PbAl2O4 (P21): calculated and measured properties

Density
- calculated, r2SCAN meta-GGA: 5.46 g/cm³
- experiment: 5640 kg/m³, or 5.64 g/cm³